Crystal; Space group; Case; Method; Volume per atom [Å³/atom]
MgIn2SiO6; R-3, #148; -; r2SCAN; 10.2
Cs2AgCuBr6; I4/mmm; +1% biaxial strain in the (001) plane; PBEsol; 30.7
CsCuF6; R-3; -; r2SCAN; 16.4
Sn5SSe3Te; R3m, #160; -; PBEsol; 26.6
Ga3In4As4Sb3; R3m, #160; at 2 GPa; PBEsol; 27.4
Mg3PN3; P63/mmc; -; PBEsol; 13.0
NbCu2CoAl2; Pmma, #51; +1% uniaxial strain along [010]; r²SCAN+rVV10; 13.0
Ti2CuAl; P21/m; -2.4% uniaxial strain along [100]; r2SCAN; 15.0